First-principles data

crystal; space group; system; theory; remark; result
BiIn2IrO8; Cmmm; neutral O interstitial, 24 atoms per supercell; r²SCAN+D3(BJ); not the ground state; "net spin moment of the cell 4 μB; largest spin moment on one atom 0.930 μB"
GaPt2Sc2; Immm; (100) face, 8.5 Å thick film; mBEEF; -; density of states within about 0.2 eV of the Fermi level 0.704 states/eV per atom
cubic V2ZrO7; Pa-3; In substitutional on Zr, substitution level 1/4; r²SCAN; -; substitution energy 8.3 eV
Mg5Rh6Cu; C2/m; Fe substituting for Rh (next to 2 Cu, 6 Mg and 6 Rh), 1 in 12; r²SCAN+rVV10; -; substitution energy 0.6 eV
Al8Cu2Ni2WRu3; Fmmm; -; HSE06; doubtful: it includes the strain energy of another functional's geometry; energy of formation -0.5 eV per atom
CoTeI; C2/m; atomically thin sheet, layer number N = 1; HSEsol; -; computed band gap 1.4 eV
Ta2NbP; Cmcm; (010) surface, 9.6 Å film; r²SCAN; -; work function 4.3 eV
D022 Al3Nb; -; Sn substitutional on Al (site 1 of 2), substitution level 1/27; HSE06; -; density of states within about 0.4 eV of the Fermi level 0.110 states/eV per atom